Simulation summary

PET-OMAD-S (machine-learned potential) predicts that trigonal ordered Sn<sub>0.5</sub>Ge<sub>0.25</sub>Si<sub>0.25</sub> (space group P3m1) has a C44 of 17.30 GPa, a Poisson's ratio from the Hill-averaged bulk and shear moduli of 0.328, a theoretical Vickers hardness (H<sub>v</sub>, empirical model) of 2.988 GPa, a polycrystalline P-wave velocity of 3.897 km/s, a transverse elastic wave velocity in the polycrystal of 1.971 km/s and an elastic Debye temperature θ<sub>D</sub> of 217.8 K.

DFT (PBEsol) gives a (10-10) slab of trigonal HfZr<sub>2</sub>N<sub>3</sub> (space group P-3m1) (5.5 Å thick) an E<sub>surf</sub> of 2.87 J m-2.

DFT-LDA gives a (100) slab of tetragonal FeCoNi (space group I4mm) (4.9 Å thick) an electron work function of 4.32 eV.

HSE06@PBE gives a (100) slab of monoclinic NaLaCd<sub>4</sub>P<sub>4</sub> (space group P2/m) (14.0 Å thick) an electron affinity (EA) of 2.95 eV.